Calculated properties

Q: What does PBEsol ΔSCF on r²SCAN+rVV10 geometries give for a Cl atom (bonded to Hf; accepting an H bond from O; one of 2 alike) of intact adsorbed HfCl4 on hydroxylated α-Al2O3(0001), with 5.1 terminal OH and 5.1 bridging OH per nm² (coverage 0.73 per nm²) (remark: its lab check passed, but had no case like this; a bond of the surface opens)?
A: The core-level Cl 2p3/2 binding energy (from the vacuum level of the adsorbate-free surface, calibrated to one measured line) is 204.80 eV.